DFT results

- GeSiO4 in P6_3: rigid-ion Morse (force field) (remark: doubtful; without LO-TO splitting) highest-frequency Γ mode without LO–TO splitting 1112 cm⁻¹